We ran scalar-relativistic ωB97M-V on a free pair of neutral lithium and iron atoms (lowest electronic state found, relative to the separate atoms) (remark: not checked against measurements) and found that its interaction energy (0.3 Å apart) is 705.6 eV, its interaction energy (0.35 Å apart) is 476.9 eV, its interaction energy (0.4 Å apart) is 334.6 eV, its interaction energy (0.45 Å apart) is 242.7 eV, its interaction energy (0.5 Å apart) is 180.9 eV and its interaction energy (0.6 Å apart) is 105.4 eV.

We ran scalar-relativistic ωB97M-V on a free pair of neutral titanium and zinc atoms (lowest electronic state found, relative to the separate atoms) (remark: not checked against measurements) and found that its interaction energy (1.8 Å apart) is 4.147 eV, its interaction energy (2 Å apart) is 2.002 eV, its interaction energy (2.2 Å apart) is 0.944 eV and its interaction energy (2.4 Å apart) is 0.470 eV.

We ran scalar-relativistic CCSD(T) on a free pair of neutral boron and hafnium atoms (lowest electronic state found, relative to the separate atoms) (remark: not checked against measurements; lacks spin-orbit coupling, which matters here; less sure, as one determinant describes the pair poorly) and found that its interaction energy (1.2 Å apart) is 14.48 eV, its interaction energy (1.3 Å apart) is 8.937 eV and its interaction energy (1.6 Å apart) is 0.341 eV.

We ran scalar-relativistic LDA on a free pair of neutral hydrogen and scandium atoms (lowest electronic state found, relative to the separate atoms) (remark: not checked against measurements) and found that its interaction energy (0.05 Å apart) is 4309.2 eV, its interaction energy (0.07 Å apart) is 2754.2 eV, its interaction energy (0.1 Å apart) is 1646.1 eV, its interaction energy (0.125 Å apart) is 1166.9 eV, its interaction energy (0.15 Å apart) is 871.6 eV and its interaction energy (0.2 Å apart) is 539.8 eV.

When a free pair of neutral nitrogen and selenium atoms (lowest electronic state found, relative to the separate atoms) is calculated with scalar-relativistic CCSD(T) (remark: not checked against measurements), the interaction energy (1 Å apart) is 34.77 eV, the interaction energy (1.1 Å apart) is 17.69 eV, the interaction energy (1.2 Å apart) is 7.558 eV, the interaction energy (1.3 Å apart) is 1.752 eV, the interaction energy (1.4 Å apart) is -1.394 eV and the interaction energy (1.5 Å apart) is -2.890 eV.

When a free pair of neutral krypton and tantalum atoms (lowest electronic state found, relative to the separate atoms) is calculated with scalar-relativistic PBE0 (remark: not checked against measurements; lacks spin-orbit coupling, which matters here), the interaction energy (3 Å apart) is 0.153 eV, the interaction energy (3.25 Å apart) is 0.077 eV and the interaction energy (3.5 Å apart) is 0.033 eV.

We ran scalar-relativistic CCSD(T) on an isolated pair of neutral Cr and Pt atoms (lowest electronic state found, relative to the separate atoms) (remark: not checked against measurements; lacks spin-orbit coupling, which matters here) and found that its interaction energy (1 Å apart) is 144.0 eV, its interaction energy (1.1 Å apart) is 87.22 eV, its interaction energy (1.2 Å apart) is 52.81 eV, its interaction energy (1.3 Å apart) is 31.57 eV, its interaction energy (1.4 Å apart) is 18.44 eV and its interaction energy (1.5 Å apart) is 10.30 eV.

We ran scalar-relativistic CCSD(T) on a free pair of neutral iodine and rhenium atoms (lowest electronic state found, relative to the separate atoms) (remark: not checked against measurements; lacks spin-orbit coupling, which matters here; less sure, as one determinant describes the pair poorly) and found that its interaction energy (2.4 Å apart) is -1.562 eV.

When a free pair of neutral molybdenum and tin atoms (lowest electronic state found, relative to the separate atoms) is calculated with scalar-relativistic LDA (remark: not checked against measurements), the interaction energy (2.4 Å apart) is -2.412 eV.

We ran scalar-relativistic Hartree-Fock on a free pair of neutral argon and lutetium atoms (lowest electronic state found, relative to the separate atoms) (remark: not checked against measurements) and found that its interaction energy (0.3 Å apart) is 7451.2 eV, its interaction energy (0.35 Å apart) is 4969.5 eV, its interaction energy (0.4 Å apart) is 3436.6 eV, its interaction energy (0.45 Å apart) is 2416.0 eV, its interaction energy (0.5 Å apart) is 1724.1 eV and its interaction energy (0.6 Å apart) is 939.8 eV.

When a free pair of neutral strontium and lutetium atoms (lowest electronic state found, relative to the separate atoms) is calculated with scalar-relativistic CCSD(T) (remark: not checked against measurements), the interaction energy (0.45 Å apart) is 4422.5 eV, the interaction energy (0.6 Å apart) is 1654.9 eV, the interaction energy (0.7 Å apart) is 930.1 eV, the interaction energy (0.8 Å apart) is 558.7 eV, the interaction energy (0.9 Å apart) is 348.0 eV and the interaction energy (1 Å apart) is 221.7 eV.

We ran scalar-relativistic MP2 on a free pair of neutral bromine and hafnium atoms (lowest electronic state found, relative to the separate atoms) (remark: not checked against measurements; lacks spin-orbit coupling, which matters here; less sure, as one determinant describes the pair poorly) and found that its interaction energy (2 Å apart) is -1.939 eV and its interaction energy (2.2 Å apart) is -3.782 eV.

We ran scalar-relativistic ωB97M-V on a free pair of neutral hydrogen and oxygen atoms (lowest electronic state found, relative to the separate atoms) (remark: not checked against measurements) and found that its interaction energy (0.25 Å apart) is 147.1 eV, its interaction energy (0.3 Å apart) is 96.16 eV, its interaction energy (0.35 Å apart) is 63.26 eV, its interaction energy (0.4 Å apart) is 41.40 eV, its interaction energy (0.45 Å apart) is 26.61 eV and its interaction energy (0.5 Å apart) is 16.47 eV.

We ran scalar-relativistic PBE0 on a free pair of neutral lithium and zinc atoms (lowest electronic state found, relative to the separate atoms) (remark: not checked against measurements) and found that its interaction energy (0.07 Å apart) is 10996.0 eV, its interaction energy (0.1 Å apart) is 6442.8 eV, its interaction energy (0.125 Å apart) is 4499.1 eV, its interaction energy (0.15 Å apart) is 3283.7 eV, its interaction energy (0.2 Å apart) is 1883.5 eV and its interaction energy (0.25 Å apart) is 1155.2 eV.

We ran scalar-relativistic PBE0 on a free pair of neutral chromium and cesium atoms (lowest electronic state found, relative to the separate atoms) (remark: not checked against measurements) and found that its interaction energy (2.2 Å apart) is 1.834 eV, its interaction energy (2.4 Å apart) is 0.802 eV, its interaction energy (2.6 Å apart) is 0.203 eV, its interaction energy (2.8 Å apart) is -0.162 eV and its interaction energy (3 Å apart) is -0.384 eV.

We ran scalar-relativistic LDA on a free pair of neutral rubidium and tellurium atoms (lowest electronic state found, relative to the separate atoms) (remark: not checked against measurements) and found that its interaction energy (0.3 Å apart) is 11214.3 eV, its interaction energy (0.35 Å apart) is 7679.3 eV, its interaction energy (0.4 Å apart) is 5316.6 eV, its interaction energy (0.45 Å apart) is 3770.9 eV, its interaction energy (0.5 Å apart) is 2769.6 eV and its interaction energy (0.6 Å apart) is 1606.0 eV.

When a free pair of neutral magnesium and iron atoms (lowest electronic state found, relative to the separate atoms) is calculated with scalar-relativistic MP2 (remark: not checked against measurements), the interaction energy (1.8 Å apart) is 2.204 eV, the interaction energy (2 Å apart) is 0.788 eV, the interaction energy (2.2 Å apart) is 0.094 eV and the interaction energy (2.4 Å apart) is -0.207 eV.

We ran scalar-relativistic MP2 on a free pair of neutral argon and copper atoms (lowest electronic state found, relative to the separate atoms) (remark: not checked against measurements) and found that its interaction energy (0.2 Å apart) is 9827.1 eV, its interaction energy (0.25 Å apart) is 6103.7 eV, its interaction energy (0.3 Å apart) is 3929.8 eV, its interaction energy (0.35 Å apart) is 2639.0 eV, its interaction energy (0.4 Å apart) is 1851.5 eV and its interaction energy (0.45 Å apart) is 1350.6 eV.

When a free pair of neutral hydrogen and chlorine atoms (lowest electronic state found, relative to the separate atoms) is calculated with scalar-relativistic r2SCAN (remark: not checked against measurements), the interaction energy (0.05 Å apart) is 3523.2 eV, the interaction energy (0.07 Å apart) is 2260.0 eV, the interaction energy (0.1 Å apart) is 1353.8 eV, the interaction energy (0.125 Å apart) is 955.0 eV, the interaction energy (0.15 Å apart) is 706.2 eV and the interaction energy (0.2 Å apart) is 427.8 eV.

When an isolated system of two neutral bromine atoms (lowest electronic state found, relative to the separate atoms) is calculated with scalar-relativistic PBE0 (remark: not checked against measurements), the interaction energy (2.2 Å apart) is -2.198 eV.

We ran scalar-relativistic MP2 on a free pair of neutral fluorine and tellurium atoms (lowest electronic state found, relative to the separate atoms) (remark: not checked against measurements) and found that its interaction energy (1.1 Å apart) is 43.12 eV, its interaction energy (1.2 Å apart) is 23.66 eV, its interaction energy (1.3 Å apart) is 11.85 eV, its interaction energy (1.4 Å apart) is 4.792 eV, its interaction energy (1.5 Å apart) is 0.642 eV and its interaction energy (1.6 Å apart) is -1.718 eV.

When a free pair of neutral niobium and silver atoms (lowest electronic state found, relative to the separate atoms) is calculated with scalar-relativistic MP2 (remark: not checked against measurements), the interaction energy (1 Å apart) is 202.5 eV, the interaction energy (1.1 Å apart) is 127.1 eV, the interaction energy (1.2 Å apart) is 81.05 eV, the interaction energy (1.3 Å apart) is 51.80 eV, the interaction energy (1.4 Å apart) is 33.34 eV and the interaction energy (1.5 Å apart) is 21.25 eV.

When a free pair of neutral neon and magnesium atoms (lowest electronic state found, relative to the separate atoms) is calculated with scalar-relativistic Hartree-Fock (remark: not checked against measurements), the interaction energy (0.1 Å apart) is 9086.3 eV, the interaction energy (0.125 Å apart) is 6384.5 eV, the interaction energy (0.15 Å apart) is 4724.7 eV, the interaction energy (0.2 Å apart) is 2856.6 eV, the interaction energy (0.25 Å apart) is 1845.7 eV and the interaction energy (0.3 Å apart) is 1229.7 eV.

When a free pair of neutral molybdenum and lutetium atoms (lowest electronic state found, relative to the separate atoms) is calculated with scalar-relativistic CCSD(T) (remark: not checked against measurements), the interaction energy (1.5 Å apart) is 17.24 eV, the interaction energy (1.6 Å apart) is 9.820 eV and the interaction energy (2.2 Å apart) is -1.081 eV.

When an isolated pair of neutral H and Ti atoms (lowest electronic state found, relative to the separate atoms) is calculated with scalar-relativistic MP2 (remark: not checked against measurements), the interaction energy (0.6 Å apart) is 38.62 eV, the interaction energy (0.7 Å apart) is 22.89 eV, the interaction energy (0.8 Å apart) is 13.92 eV, the interaction energy (0.9 Å apart) is 8.418 eV, the interaction energy (1 Å apart) is 4.868 eV and the interaction energy (1.1 Å apart) is 2.632 eV.

When an isolated pair of neutral Ne and Br atoms (lowest electronic state found, relative to the separate atoms) is calculated with scalar-relativistic r2SCAN (remark: not checked against measurements), the interaction energy (0.45 Å apart) is 972.6 eV, the interaction energy (0.5 Å apart) is 724.5 eV, the interaction energy (0.6 Å apart) is 425.2 eV, the interaction energy (0.7 Å apart) is 252.4 eV, the interaction energy (0.8 Å apart) is 149.3 eV and the interaction energy (0.9 Å apart) is 90.12 eV.

We ran scalar-relativistic PBE0 on a free pair of neutral ruthenium and iridium atoms (lowest electronic state found, relative to the separate atoms) (remark: not checked against measurements; lacks spin-orbit coupling, which matters here) and found that its interaction energy (1.1 Å apart) is 143.5 eV, its interaction energy (1.2 Å apart) is 85.14 eV, its interaction energy (1.3 Å apart) is 49.50 eV, its interaction energy (1.4 Å apart) is 27.80 eV, its interaction energy (1.5 Å apart) is 14.73 eV and its interaction energy (1.6 Å apart) is 6.994 eV.

We ran scalar-relativistic CCSD(T) on an isolated pair of neutral Ni and Au atoms (lowest electronic state found, relative to the separate atoms) (remark: not checked against measurements) and found that its interaction energy (0.9 Å apart) is 268.6 eV, its interaction energy (1 Å apart) is 166.2 eV, its interaction energy (1.1 Å apart) is 104.7 eV, its interaction energy (1.2 Å apart) is 66.23 eV, its interaction energy (1.3 Å apart) is 41.88 eV and its interaction energy (1.4 Å apart) is 26.13 eV.

We ran scalar-relativistic PBE0 on a free pair of neutral zinc and mercury atoms (lowest electronic state found, relative to the separate atoms) (remark: not checked against measurements) and found that its interaction energy (1.4 Å apart) is 34.94 eV, its interaction energy (1.5 Å apart) is 22.87 eV, its interaction energy (1.6 Å apart) is 15.04 eV, its interaction energy (1.8 Å apart) is 6.558 eV, its interaction energy (2 Å apart) is 2.874 eV and its interaction energy (2.2 Å apart) is 1.250 eV.

When a free pair of neutral helium and lutetium atoms (lowest electronic state found, relative to the separate atoms) is calculated with scalar-relativistic PBE0 (remark: not checked against measurements), the interaction energy (1.4 Å apart) is 4.497 eV, the interaction energy (1.5 Å apart) is 3.008 eV, the interaction energy (1.6 Å apart) is 2.039 eV, the interaction energy (1.8 Å apart) is 1.012 eV, the interaction energy (2 Å apart) is 0.578 eV and the interaction energy (2.2 Å apart) is 0.373 eV.

When a free pair of neutral silver and antimony atoms (lowest electronic state found, relative to the separate atoms) is calculated with scalar-relativistic MP2 (remark: not checked against measurements), the interaction energy (1.3 Å apart) is 72.41 eV, the interaction energy (1.4 Å apart) is 45.79 eV, the interaction energy (1.5 Å apart) is 28.78 eV, the interaction energy (1.6 Å apart) is 17.82 eV, the interaction energy (1.8 Å apart) is 6.104 eV and the interaction energy (2 Å apart) is 1.193 eV.

We ran scalar-relativistic ωB97M-V on a free pair of neutral fluorine and sodium atoms (lowest electronic state found, relative to the separate atoms) (remark: not checked against measurements) and found that its interaction energy (0.1 Å apart) is 7569.0 eV, its interaction energy (0.125 Å apart) is 5309.5 eV, its interaction energy (0.15 Å apart) is 3917.1 eV, its interaction energy (0.2 Å apart) is 2367.6 eV, its interaction energy (0.25 Å apart) is 1549.1 eV and its interaction energy (0.3 Å apart) is 1047.2 eV.